Simulation summary

At the r2SCAN+rVV10 level, C20H24N6NiO4 (P-1) shows an energy separation between the two highest valence bands of 0.46 eV.